Formula	Symmetry	Case	Functional	Remark	Result
bixbyite In2O3	-	Au-for-In substitution (Au_In), In position of site symmetry S6, charge state 0, defect density 1E20/cm³	PBEsol (partly with r2SCAN force constants) + T-matrix and Boltzmann transport	the same calculation in r2SCAN missed its lab check	relative decrease in lattice thermal conductivity κ_L at 300 K 12 %; defect contribution to the thermal resistivity at 300 K 11 m K/kW
Si	-	substitutional Mn atom (Mn_Si), q = +1, S = 2/2, without phonon–carrier scattering, n_def = 1×10²⁰ cm⁻³	r2SCAN + T-matrix and Boltzmann transport	this method missed its lab check on dopants that give free carriers; leaves out scattering by the defect's spin or reorientation	mean phonon scattering rate at 1 THz due solely to defect-induced IFC changes 0.22 ns⁻¹; mean phonon scattering rate at 1.5 THz due solely to defect-induced IFC changes 1.2 ns⁻¹; mean phonon scattering rate at 2 THz due solely to defect-induced IFC changes 4.6 ns⁻¹; mean phonon scattering rate at 3 THz due solely to defect-induced IFC changes 96 ns⁻¹; mean phonon scattering rate at 4 THz due solely to defect-induced IFC changes 140 ns⁻¹; mean phonon scattering rate at 6 THz due solely to defect-induced IFC changes 110 ns⁻¹
hydroxylated rutile SnO2(110) with terminal OH at 4.7 nm⁻² and bridging OH at 4.7 nm⁻²	-	reaction O-H* + Sn(OMe)4 → O-Sn(OMe)3* + MeOH (first ligand exchange), slab model with a 1.29 nm² lateral cell	r2SCAN+rVV10	not checked against measurements; sensitive to the slab's thickness	overall reaction energy at the best site found, separated reactants to separated products -1.21 eV
zirconium nitride ZrN	Fm-3m	random distribution of Ti on the Zr sublattice, 12.0 defects per 100 lattice sites, i.e. 24% of the Zr sublattice, static lattice, directionally averaged	PBEsol + Kubo-Greenwood	-	ρ_0 4.6 μΩ·cm; residual resistivity per unit defect concentration 0.38 μΩ cm per % of sites
fluorine-passivated α-Al2O3(0001) with 15.3 fluorine atoms per nm²	-	ligand transfer F* + Al(C2H5)3 → C2H5* + AlF(C2H5)2, which hands C2H5 to a top Al atom (originally bonded to 3 O and 3 F), periodic surface cell, 1.37 nm² in area	ωB97M-V//r2SCAN+rVV10	not checked against measurements; a surface atom is also pulled from its site	ΔE_rxn (separated reactants → adsorbed products, before desorption) 0.14 eV
gallium phosphide GaP	-	Cd-for-Ga substitution paired with a P vacancy (Cd_Ga–V_P), charge -2, atom: Ga with 3 P at 2.41 to 2.51 Å and 1 Cd at 2.74 Å, 2.1 Å from the defect	HSE06 ΔSCF on r2SCAN geometries	such values missed their lab check, which had only other elements; one k-point can split like atoms by about 0.3 eV	Ga 2p core-level shift (CLS) referenced to the ideal bulk crystal -1.29 eV
aluminum nitride AlN	-	Ca-for-Al substitution paired with a N vacancy (Ca_Al–V_N), charge -1, spin 1/2, about C1 symmetry, nucleus: Ca with 4 N at 2.20 to 2.95 Å, part of the defect, 2.94 Å from the atom with the most spin	DD-PBE0 on HSE06 geometries	the isotropic part lacks core polarization	⁴³Ca Fermi contact coupling -2.14 MHz; anisotropic ⁴³Ca hyperfine constant b (A∥ = a + 2b) -3.15 MHz
p(2×2)-O/Ir(111) (0.25 ML, fcc hollow)	-	Ti atom (in Br3Ti; bonded to 3 Br, and to 2 O of the surface) of reacted TiBr4 (split into Br3Ti (on Ir and O) and Br (on Ir)), 0.98 nm⁻² coverage	PBEsol ΔSCF on r2SCAN+rVV10 geometries	not checked against measurements; other products may be lower; less sure for a transition metal in a compound	work-function-corrected Ti 2p3/2 binding energy shift vs. Ti with 4 bonded Br neighbours in TiBr4 vapour (Φ of the adsorbate-free surface added) -2.86 eV
rutile GeO2	P42/mnm	Hg on Ge's site, charge -1, spin 1/2, about D2h symmetry, nucleus: Hg with 6 O at 2.09 to 2.15 Å, part of the defect and with the most spin	HSE06	the isotropic part lacks core polarization	principal ¹⁹⁹Hg hyperfine coupling smallest in magnitude -1311 MHz; intermediate-magnitude principal value of the ¹⁹⁹Hg hyperfine tensor -1312 MHz; ¹⁹⁹Hg principal hyperfine constant A_3 (largest in magnitude) -1867 MHz
Cl on O's site in amorphous In-Zn oxide (In:Zn = 1:3)	-	at an O site originally bonded to In at 2.08 Å, In at 2.11 Å, Zn at 2.15 Å, In at 2.35 Å, Fermi level at the conduction band minimum, against ½Cl2 and ½O2	DD-PBE0	a learned potential made the glass; not checked against measurements; one site in one model; includes a lasting rearrangement of the glass	energy required to form the defect in charge state +1 1.63 eV
tantalum nitride TaN	Fm-3m	self-supporting film (orientation (110), thickness 1.87 nm), thickness of 12 atomic planes	RPBE on rescaled r2SCAN geometries	-	electronic density of states at the Fermi energy, N(E_F) 0.345 states/(eV atom)
I transfer from adsorbed SiI3N(C(CH3)(NCH(CH3)2))(CH(CH3)2) to the Co/Si-terminated CoSi2(110) surface (forming SiI2N(C(CH3)(NCH(CH3)2))(CH(CH3)2)* and I*)	-	-	r2SCAN+rVV10//rev-vdW-DF2	the same calculation in rev-vdW-DF2 missed its lab check; further bonds break past the saddle	E_TS − E(gas-phase reactant) -0.60 eV
polar orthorhombic (Pca21) Hf0.5Zr0.5O2 with Lu on 6.25% of the cation sites and compensating vacancies on 1.56% of the O sites	-	film orientation (111), biaxial strain 0%, one Hf15Zr15Lu2O63 SQS, switching path: uniform, via Pbcm, oxygen through the cation planes	HSE06 on r2SCAN+rVV10 geometries	not checked against measurements	ΔE_sw (switching barrier) 181.0 meV per formula unit
titanium silicide TiSi	Pnma	suspended 1.02 nm diameter [100]-oriented nanowire, 36-atom Ti18Si18 repeat unit, axial transport at 300 K	r2SCAN	not checked against measurements; magnetic here, unlike the bulk, perhaps spuriously; functionals differ widely on its moments	ballistic conductance G_b 1.60 G₀; ballistic conductance per unit cross-sectional area 0.152 ×10¹⁵ S/m²; ballistic conductance per unit area relative to bulk 0.637; (σ/τ)/(σ/τ)_bulk at equal constant τ 0.264; percentage of ballistic conductance carried by majority-spin electrons 34 %
molybdenum carbide MoC	P-6m2	Zn impurity, chemical potentials bounded by the elemental phases or spontaneous vacancy formation, competing compounds not considered	optB86b-vdW on r2SCAN geometries	the same calculation in r2SCAN missed its lab check	Q (V_C mechanism, equilibrium, Mo-rich, from the most stable site) 4.32 eV; Q (V_C mechanism, equilibrium, C-rich, from the most stable site) 5.67 eV
HfF4(-111)	-	reaction HfCl* + 3 F* → Hf vacancy + HfF3Cl(g) at a top Hf atom (originally bonded to 6 F), 1.78 nm² cell	RPBE//r2SCAN+rVV10	not checked against measurements	etch product desorption energy 1.07 eV